{"compound": "a free-standing (112) film of 8 cation layers cut from tetragonal (P42/nmc) ZrO2", "system": "indexed on a 3.6 × 3.6 × 5.2 Å cell, with 1 × (3 O replaced by 2 N) on each face per 37 Å² cell", "method": "r2SCAN on r2SCAN+rVV10 geometries", "remark": "not checked against measurements; the bare film is only metastable; it may have no barrier to the lower form; only metastable", "energy of the substituted film plus released H2O minus that of the bare film plus consumed NH3, per 3 O replaced by 2 N [eV]": 4.381}
{"compound": "a free-standing (100) film of 6 cation layers cut from polar orthorhombic (Pca21) HfO2", "system": "polar axis c, with 1 HCl taken up on each face per 25 Å² cell", "method": "r2SCAN on r2SCAN+rVV10 geometries", "remark": "not checked against measurements; the bare film is only metastable", "ΔE per adsorbed HCl with respect to the clean film (negative when adsorption is favored) [eV]": -1.529}
{"compound": "substrate-free Hf0.5Zr0.5O2 film 6 cation layers thick, cut parallel to the (110) plane of the tetragonal P42/nmc crystal", "system": "orientation referred to a 3.6 Å × 3.6 Å × 5.2 Å cell, cation planes alternately Hf and Zr, peroxide formed by adding 1 O per 26 Å² to each face", "method": "r2SCAN on r2SCAN+rVV10 geometries", "remark": "not checked against measurements; the bare film is only metastable; it may have no barrier to the lower form; only metastable", "surface peroxide formation energy E_f per extra O atom (bare slab reference, O2 reservoir, negative if favorable) [eV]": -0.133}